Simulation summary

compound & symmetry & case & theory & ΔE$_{f}$ [eV atom⁻¹] \\
\hline
LiHgAl$_{3}$Si$_{3}$O$_{12}$ & P-3, No. 147 & - & r2SCAN & -2.78 \\
monoclinic thallium gallium sulfide & - & - & r2SCAN & -0.78 \\
MgVSi2O6 & P21/c & - & r2SCAN+U & -2.95 \\
Li$_{3}$Ge & Fm-3m, No. 225 & - & r2SCAN & -0.35 \\
HfTa$_{2}$Bi & P4/nmm, No. 129 & - & r2SCAN+rVV10 & -0.04 \\
Na$_{2}$Lu$_{4}$Si$_{8}$PN$_{17}$ & Cm, No. 8 & - & r2SCAN & -1.40 \\
Ti15TeO32 & Fmm2 & - & r2SCANh & -3.18 \\
Li$_{17}$Zr$_{9}$N$_{17}$ & P3m1, No. 156 & - & r2SCAN & -1.27 \\
Ca$_{2}$Ni$_{3}$ & P-3m1, No. 164 & - & r2SCAN+rVV10 & -0.06 \\
SrAg2GeS4 & I-42m & - & HSE06+D3 & -0.89 \\
NaB$_{3}$N & P-3m1, No. 164 & - & r2SCAN & -0.35 \\
Ca$_{3}$Nb$_{2}$S$_{7}$ & Cmc2$_{1}$, No. 36 & - & r2SCAN+rVV10 & -1.71 \\
TaSe2 & P-62c & - & r2SCAN+D4 & -0.93 \\
RbLi2Bi2SbTe3Se3 & R3m & no spin & r2SCAN+rVV10 & -0.67 \\
Zn$_{6}$Sc$_{5}$N$_{9}$ & R-3m, No. 166 & - & r2SCAN & -1.10 \\
AgHgI$_{2}$ & P-1, No. 2 & - & HSE06+D3 & -0.28 \\